DFT results

Within r2SCAN, Nb4Cu (space group Fmmm) is found to have an average DOS within approximately ±0.2 eV of the Fermi level of 0.871 states/eV per atom.